{"formula": "am-InGaZnO₄", "case": "O atom (bonded to 3 In and 1 Zn; 2.63 Å from the defect) at an O vacancy holding one H (charge +1; as H on metal; the missing O was bonded to 3 In and 1 Zn; nearest metals Zn at 1.8 Å, In at 2.2 Å, In at 2.3 Å, In at 2.5 Å and Zn at 3.0 Å)", "xc": "LAK on r2SCAN geometries", "remark": "such values missed their lab check; a learned potential made the glass", "electric quadrupole coupling constant C_Q of the O-17 nucleus [MHz]": 1.62}